Calculated properties

MnB in Cmcm, transition: Curie by r2SCAN linear response -> Weiss constant θ from linear-response J_ij 1064 K [observed: MnB (Pnma): Curie-Weiss temperature 575 K]